First-principles data

According to transition-state theory on ωB97M-V//r2SCAN+rVV10, the reaction OH* + aniline → NHPh* + H2O on hexagonal La2O3(0001) surface with a hydroxyl density of 10.0 OH/nm² (1.20 nm² cell, gas at 10 Pa) (remark: r2SCAN+rVV10 missed its lab check on sticking probabilities; the slab has a lower form; the surface has many forms, and lower ones may exist) has a decadic logarithm of the reverse reaction rate constant, k in s⁻¹, at 250 °C of 13.0 and a log10 of the reactive sticking coefficient at 250 °C of -7.2.
At the r2SCAN ΔSCF level, an O atom (of a hydroxyl; neighbours Zn at 2.04 Å (which has 4 O), Zn at 2.09 Å (5 O), In at 2.15 Å (6 O); H at 0.987 Å; 0.99 Å from the defect) at interstitial H (charge +1; as a hydroxyl; nearest metals Zn at 2.4 Å, Zn at 2.5 Å, Zn at 2.6 Å, In at 2.7 Å and Zn at 2.9 Å) in amorphous InGaZnO4 (remark: a learned potential made the glass; includes a lasting rearrangement of the glass; without the cell's charged background, about 0.2 eV higher per unit of positive charge) shows a XPS chemical shift ΔE_b of the O 1s level relative to its mean in the defect-free film of 1.47 eV.
At the r²SCAN level, Ta at the Σ5 (310)/[001] symmetric tilt GB in body-centred cubic Mo (one solute atom per 0.78 nm²) (remark: only its sign was checked against measurements) shows a Rice-Wang change in cleavage work per impurity atom (negative when embrittling), impurity at its minimum-energy site on either cleaved surface of -0.02 eV and a change in the Griffith work of interfacial separation due to the solute (most stable site on either fracture surface) of 0.00 J/m^2.
According to scalar-relativistic CCSD(T), an isolated pair of neutral Cu and Bi atoms (lowest electronic state found, head-on collision, by centre-of-mass energy) (remark: not checked against measurements) has a classical turning point at 300 eV of 0.916 Å.
According to rev-vdW-DF2, an ordered monolayer of the thiol C6H6S (R-SH → RS* + ½ H2, R = phenyl) on bare Ta(110) (4.35 molecules per nm², 2 per cell) (remark: this kind of calculation missed its lab check) has a monolayer thickness d between the uppermost atoms of the uncoated substrate and of the molecules, neglecting H of 6.2 Å.
At the HSE06-D3(BJ)//r2SCAN+rVV10 level, WOCl4 adsorbed on amorphous Al2O3 film surface with an areal OH density of 7.2/nm² (1.11 nm² cell) (remark: not checked against measurements; includes a surface proton's move; one patch of a glass that a learned potential made; the slab has a lower form) shows an E_ads of the molecule (negative = bound) of -1.96 eV.
At the r2SCAN+rVV10 level, the reaction Si-O + HCl → Si-Cl + H-O of one molecule with one Si-O bond in methyl-terminated OSG (SiCOH) with Me/Si = 1.0 (Si22C22O33H66 cell) (at one 1.64 Å bond picked for a low transition state, with the attacked Si bonded to O at 1.61, O at 1.64, O at 1.64 and C at 1.84 Å, and the leaving O to 2 Si at an angle of 127° to the bond, at the transition state) (remark: the glass is a bond-switching model) shows a distance between the attacked Si and the leaving O of 2.02 Å, a distance of the molecule's chlorine atom from the attacked silicon atom of 2.34 Å, a r(Cl_mol···H_transferred) of 2.18 Å and an interatomic distance between the departing O and the migrating H of 0.98 Å.
According to CCSD(T)//ωB97X-D3(BJ), the gas-phase ion-pair formation e⁻ + PdCp → Pd⁺ + Cp⁻ + e⁻ (remark: not checked against measurements; a structure keeps a stray imaginary mode) has a thermodynamic threshold energy at 0 K of 8.40 eV.